Computed values

Sb₄S₃ (space group No. 166), +1% (0001) biaxial strain / r2SCAN+rVV10 / ΔE vs. the undeformed cell: 1.237 meV atom⁻¹ / half-trace of the in-plane stress tensor (compression negative): 0.793 GPa
CuScO₃ (space group No. 57) / MACE-MPA-0 (machine-learned potential) (remark: without LO-TO splitting) / maximum zone-center phonon frequency (no LO-TO splitting): 667 cm⁻¹
Cu₄Ni₅Co (space group No. 123) / PBEsol / average volume per atom: 11 Å3/atom
Al₂GaInCu₄S₈ (space group No. 38), ε_[100] = -1%, uniaxial / PBEsol / hole effective mass (harmonic mean over directions): 0.413 m_0 / ΔE vs. the undeformed cell: 0.617 meV atom⁻¹ / σ (uniaxial, tension positive): -0.970 GPa
Sr₂SiO₄ (space group No. 139) / r²SCAN / calculated Eg^dir: 5.142 eV
Pb₃Cu₃Se₅Te (space group No. 156), keeping the Sn₃Pb₃Se₅Te lattice / HSE06 / calculated electronic band gap: 0.0 eV
Co₄FeNi₅ (space group No. 123) / MEAM (force field) / average volume per atom: 11 Å3/atom
BiNiPd₆ (space group No. 123), ε_[001] = -2%, uniaxial / r²SCAN (remark: doubtful) / orbital contribution to the magnetic moment of the most magnetic element: 0.062 μB / ΔE vs. the undeformed cell: 0.832 meV atom⁻¹ / σ (uniaxial, tension positive): -0.999 GPa
HfAuNi4 (space group F-43m) / PBEsol / density of electronic states g(E) within roughly 0.2 eV on either side of the Fermi level: 0.632 states/eV per atom
Ni₂HfSi₂ (space group No. 139), ε_[110] = -0.5%, uniaxial / PBEsol+DMFT / largest persistent d-electron local moment in the paramagnet: 0.055 μB / largest unscreened (instantaneous) d-shell local moment: 0.963 μB / m*/m_band: 1.138
In₂Se (space group No. 12), keeping the In₂Te lattice / r²SCAN (remark: doubtful) / density of electronic states g(E) within roughly 0.2 eV on either side of the Fermi level: 0.198 states/eV per atom
In₃Cu₂Y₃ (space group No. 189) / PBEsol / heat of formation: -0.4 eV atom⁻¹